Calculated properties

Calculations on a slab model of the (100) surface of PdNi5 (parent-cubic {110} orientation, with a thickness of about 8 Å) with DFT (PBEsol) yield a DOS within ~0.2 eV of E_F of 1.712 states/eV per atom, a spin polarisation in the vicinity of the Fermi level of -82.37 % and a maximum local spin moment of 0.811 Bohr magnetons. With PW91, we obtain for an orthorhombic Ti3Sn(001) slab in Cmcm (9.4 Å thin film) a DOS within ~0.2 eV of E_F of 1.368 states/eV per atom. With DFT (PBE), we obtain for the (10-10) surface of ZrTaC2 in R-3m (5.6 Å film) a DOS within ~0.2 eV of E_F of 0.547 states/eV per atom. Calculations on a hexagonal FeTe(10-10) slab (10.7 Å thin film) with DFT (PBE) yield a DOS within ~0.2 eV of E_F of 1.106 states/eV per atom, a spin polarisation in the vicinity of the Fermi level of -34.73 % and a maximum local spin moment of 2.291 Bohr magnetons. Calculations on a trigonal HfZr2N3(10-10) slab in P-3m1 (8.3 Å thin film) with vdW-DF-C09 yield a DOS within ~0.2 eV of E_F of 0.498 states/eV per atom. With DFT (PBE), we obtain for CrPI in R3m a DOS within ~0.2 eV of E_F of 0.605 states/eV per atom, an average Fermi velocity of 2.426 10⁵ m/s, a spin polarisation in the vicinity of the Fermi level of 96.11 % and a maximum local spin moment of 2.185 Bohr magnetons. With DFT (PBEsol), we obtain for a monoclinic Fe4Co(100) slab in C2/m (11.4 Å thin film) (remark: doubtful) a DOS within ~0.2 eV of E_F of 0.732 states/eV per atom. With DFT (PBE), we obtain for a tetragonal FeCoNi(100) slab in I4mm (3.7 Å thin film) a DOS within ~0.2 eV of E_F of 1.174 states/eV per atom, a spin polarisation in the vicinity of the Fermi level of -72.71 % and a maximum local spin moment of 2.869 Bohr magnetons.